DFT results

Compound & Symmetry & Theory & Result \\
\hline
FePd3Zn2 & P4/mmm & r2SCAN + spin-orbit coupling & m_orb(Fe) for M ∥ c 0.079 μB; local orbital moment on Fe for spin quantisation along the a axis 0.049 μB \\
tetragonal HfCo₂Ir & P4/mmm & r2SCAN + spin-orbit coupling & m_orb(Co) for M ∥ c 0.054 μB \\
tetragonal TaCo₂Ni & I4̄m2 & r2SCAN + spin-orbit coupling & m_orb(Ta) for M ∥ c 0.016 μB; local orbital moment on Ta for spin quantisation along the a axis 0.005 μB; local orbital moment on Ni for spin quantisation along the a axis -0.008 μB \\
orthorhombic FeAl₃ (iron trialuminide) & Cmcm & r2SCAN + spin-orbit coupling & m_orb(Fe) for M ∥ c 0.039 μB; local orbital moment on Fe for spin quantisation along the a axis 0.023 μB \\
orthorhombic NbV₅Mn₆ & Cmmm & r2SCAN + spin-orbit coupling & local orbital moment on Nb for spin quantisation along the a axis -0.023 μB \\
ScFe4Al8 & I4/mmm & r2SCAN + spin-orbit coupling & m_orb(Sc) for M ∥ c -0.012 μB; m_orb(Fe) for M ∥ c 0.047 μB; local orbital moment on Sc for spin quantisation along the a axis -0.008 μB; local orbital moment on Fe for spin quantisation along the a axis 0.045 μB \\
tetragonal TiTaMnCo & P4mm & r2SCAN + spin-orbit coupling & m_orb(Ti) for M ∥ c 0.005 μB; local orbital moment on Ti for spin quantisation along the a axis -0.014 μB \\
tetragonal Ba₂CuN₂ & I4/mmm & r2SCAN + spin-orbit coupling & m_orb(Ba) for M ∥ c 0.001 μB; local orbital moment on Ba for spin quantisation along the a axis 0.002 μB \\
monoclinic FeNbTe₂ & P2₁/c & r2SCAN + spin-orbit coupling & orbital contribution to the Fe magnetic moment with spins oriented along [1 0 0.21] 0.077 μB; orbital contribution to the Nb magnetic moment with spins oriented along [1 0 0.21] 0.007 μB; Nb orbital magnetic moment (spin quantization axis along b) 0.000 μB \\
RuPt6Zn & P4/mmm & r2SCAN + spin-orbit coupling & m_orb(Ru) for M ∥ c 0.059 μB; local orbital moment on Ru for spin quantisation along the a axis 0.050 μB \\
tetragonal Mn₄Pt₁₅Sn & P4/mmm & r2SCAN + spin-orbit coupling & m_orb(Sn) for M ∥ c -0.003 μB; orbital magnetic moment of tin with spins along [110] 0.000 μB \\
tetragonal Ti₄Fe₃Pt & P4/mmm & r2SCAN + spin-orbit coupling & m_orb(Ti) for M ∥ c -0.028 μB; m_orb(Pt) for M ∥ c 0.039 μB; local orbital moment on Ti for spin quantisation along the a axis -0.031 μB; local orbital moment on Pt for spin quantisation along the a axis 0.047 μB \\
orthorhombic Zr₃Co₂Rh & Cmmm & r2SCAN + spin-orbit coupling & m_orb(Rh) for M ∥ c 0.016 μB; Rh orbital magnetic moment (spin quantization axis along b) 0.012 μB \\
ZrCoCuIn & F-43m & r2SCAN + spin-orbit coupling & orbital magnetic moment of zirconium with spins along [1 1̄ 1] -0.008 μB \\
orthorhombic MnInCrO₄ & Imma & r2SCAN + spin-orbit coupling & orbital contribution to the Cr magnetic moment with spins oriented along [0 1 −0.34] -0.025 μB \\
MnB2 & Pmmn & r2SCAN + spin-orbit coupling & orbital magnetic moment of manganese with spins along [310] 0.002 μB; orbital contribution to the Mn magnetic moment with spins oriented along [−0.77 1 0] 0.005 μB \\
V7Fe & I4/mmm & r2SCAN + spin-orbit coupling & m_orb(Fe) for M ∥ c 0.027 μB; local orbital moment on Fe for spin quantisation along the a axis 0.026 μB \\
tetragonal Hf₂FePd & P4/mmm & r2SCAN + spin-orbit coupling & m_orb(Hf) for M ∥ c -0.030 μB; local orbital moment on Hf for spin quantisation along the a axis -0.024 μB \\
monoclinic KFeCr₂O₇(O₂) & P2₁/m & r2SCAN + spin-orbit coupling & orbital magnetic moment of iron with spins along [201] 0.022 μB; orbital magnetic moment of iron with spins along [3 0 4̄] 0.015 μB \\
hexagonal CaMn₆Ge₆ & P6/mmm & r2SCAN + spin-orbit coupling & m_orb(Mn) for M ∥ c 0.022 μB; local orbital moment on Mn for spin quantisation along the a axis 0.019 μB \\
orthorhombic TaCo₄B₂ & Cmmm & r2SCAN + spin-orbit coupling & Ta orbital magnetic moment (spin quantization axis along b) -0.024 μB; B orbital magnetic moment (spin quantization axis along b) 0.006 μB; local orbital moment on Ta for spin quantisation along the a axis -0.014 μB \\
tetragonal Co₃IrGa₄ & I4/mmm & r2SCAN + spin-orbit coupling & m_orb(Ir) for M ∥ c -0.010 μB; local orbital moment on Ir for spin quantisation along the a axis 0.000 μB \\
tetragonal Zr₅TaFe₄ & P4/mmm & r2SCAN + spin-orbit coupling & m_orb(Ta) for M ∥ c -0.028 μB; local orbital moment on Ta for spin quantisation along the a axis -0.008 μB \\
orthorhombic CaZr₂IrO₈ & Cmmm & r2SCAN + spin-orbit coupling & m_orb(Ir) for M ∥ c -0.031 μB; Ir orbital magnetic moment (spin quantization axis along b) -0.018 μB \\